Simulation summary

RPBE//r²SCAN+rVV10 gives α-cristobalite SiO<sub>2</sub>(101) with 4.9 single silanols per nm², in which 3.7 OH per nm² have been replaced by Cl (1.63 nm² cell) a modification-induced vacuum level shift, measured against the potential deep inside the slab of 0.51 eV.

HSE06//r²SCAN+rVV10 predicts that initially bare GaN(10-10), after replacing 1.0 N per nm² by 3 Cl each (0.99 nm² cell) has a modification-induced vacuum level shift, measured against the potential deep inside the slab of 1.29 eV.

rev-vdW-DF2//r²SCAN+rVV10 predicts that a rearranged form of amorphous Al2O3 with F, after adsorbing 3.6 HF per nm² (1.11 nm² cell) (remark: a rebuilt layer, which a real surface needn't reach; one patch of a glass that a learned potential made) has a modification-induced vacuum level shift, measured against the potential deep inside the slab of -0.15 eV.

rev-vdW-DF2//r²SCAN+rVV10 gives Cl/GaAs(110) with 3.0 Cl atoms nm⁻² adsorbed on the originally clean surface (1.35 nm² cell) (remark: a rebuilt layer, which a real surface needn't reach; r2SCAN+rVV10 missed its lab check on level shifts) a modification-induced vacuum level shift, measured against the potential deep inside the slab of 0.60 eV.